## Cu3Se2 (space group R32)
MACE-MPA-0 (machine-learned potential) results
formation energy: -0.12 eV/atom
measured: Cu3Se2 (P-421m): formation enthalpy -96.8 kJ/mol (298.15 K, mean of direct synthesis calorimetry and electrochemical cell results)

## InAlPSb (space group Pmc21)
PBEsol results
mean electron effective mass: 0.13 m_e

## CdHgS2 (space group Pmc21)
HSE06 results
calculated smallest direct gap: 1.283 eV

## Sn<sub>2</sub>PtPdS<sub>8</sub> (space group P-1, no. 2), biaxial ε<sub>∥</sub> = +3.6%, (100) plane
SCAN results
calculated smallest direct gap: 1.014 eV

## CuBC<sub>4</sub>N<sub>4</sub> (space group P-43m, no. 215)
BLYP results
calculated smallest direct gap: 3.313 eV

## Al<sub>2</sub>Ga<sub>3</sub>N<sub>4</sub>P (space group Cm, no. 8)
HISS results
calculated smallest direct gap: 2.134 eV
hole mass (harmonic mean over directions): 0.373 m_e

## VSTe (space group P-6m2, no. 187)
rVV10 results
net magnetic moment: 0.30 μB/atom

## Zn<sub>2</sub>ZrTi (space group Fm-3m, no. 225)
MACE-MPA-0 (machine-learned potential) results
longitudinal speed of sound in a polycrystal: 4.781 km/s
transverse speed of sound in a polycrystal: 2.400 km/s
elastic Debye temperature: 311.2 K